Calculated properties

[r2SCAN+rVV10] Cd(OH)2 (cadmium hydroxide) (No. 164): net magnetization = 0.00 Bohr magnetons per atom
[DD-r2SCANH] orthorhombic perovskite samarium scandate (remark: 4f levels left out): bandgap difference (lowest direct − fundamental, DD-r2SCANH) = 0.00 eV
[r2SCAN] GaAgPd4 (No. 12): net magnetization = 0.00 Bohr magnetons per atom
[r2SCAN+rVV10] NbThGe2 (No. 62): formation energy = -0.62 eV per atom
[r2SCAN] Hf3SiC (No. 63): ρ_calc = 11.65 g/cm^3, formation energy ΔE_cp relative to the most competing phases = 40 meV atom⁻¹, cohesive energy (E_coh) = 7.14 eV per atom, Fermi-level density of states = 0.47 per eV per atom
[r2SCAN+rVV10] CdAg2SiO4 (No. 82): atomic volume = 13.1 Å^3/atom
[r2SCAN] Ba3O2Br (No. 11): net magnetization = 0.00 Bohr magnetons per atom
[HSEsol] Cd8Mg15CaTe8Se16 (No. 1): formation energy = -1.10 eV per atom
[r2SCAN] chalcopyrite CdSnP2 (I-42d), (211) surface: surface energy γ = 0.73 J m⁻²
[r2SCAN] Ti9ScN9 (No. 2), dilute Sb solute: solution energy of Sb = 6.09 eV, Sb solution enthalpy at saturation = 6.88 eV, volume change per Sb solute atom = 7.4 Å3
[r2SCAN+U] NiZnSi2O6 (No. 15): ρ_calc = 4.26 g/cm^3, formation energy ΔE_cp relative to the most competing phases = 11 meV atom⁻¹
[the study of a defect (r2SCAN+rVV10, against HSE06's band edges)] AlIn2Sb3 (No. 119), carbon interstitial: ΔH_f of the defect at E_F = E_VBM + E_g/2 in its most favorable growth limit = 4.07 eV, midgap interstitial formation energy E_form relative to the elemental phase = 4.07 eV
[RPBE] (100) InGd3N surface (No. 221): RPBE ΔE_ads(*N) = -1.90 eV
[DD-RSH-CAM with spin-orbit coupling] Sr2CdWO6 (P21/c): calculated DD-RSH-CAM minimum direct gap minus fundamental gap = 0.07 eV
[r2SCAN+U+rVV10] (001) Au2MgO4 surface (No. 141) (remark: may be polar): surface energy γ = 1.12 J m⁻²
[r2SCAN] Al3CoY3 (No. 44): largest site-resolved magnetic moment = 1.51 μB, magnetization = 0.05 T, abs((N_↑ − N_↓)/(N_↑ + N_↓)) at E_F = 9 %, E(lowest non-FM order) − E(FM) = 18 meV per magnetic atom